DFT results

Task: estimate the HSE06+D3(BJ) result for tetragonal CuGaSb in No. 107.
Answer: calculated E<sub>gap</sub> 0.00 eV

Task: estimate the DFT (r2SCAN) result for tetragonal Cu<sub>2</sub>MgCl<sub>4</sub> in No. 121.
Answer: cell volume per atom 22.1 Å³/atom